Calculated properties

Al1 Mo1 S5 Zr1 (R3m), spin polarization neglected by r2SCAN+rVV10 → formation energy -1.3 eV/atom
Au1 Mg1 (I41/amd) by a learned potential, quasi-harmonic to first order, on a structure that the potential relaxed and DFT didn't → direction-averaged linear CTE at 300 K (MLIP) 19.8 ppm/°C, mean Grüneisen constant at 300 K using a machine-learned force field 2.49, αV KT (300 K, ML potential) 5.67 MPa/K, linear thermal expansion coefficient along the a axis at 300 K from a machine-learning potential 12.6 ppm/°C, coefficient of thermal expansion in the b direction at 300 K calculated with a machine learning interatomic potential 12.6 ppm/°C, thermal expansion coefficient along the c axis at 300 K from a machine-learned potential 34.0 ppm/°C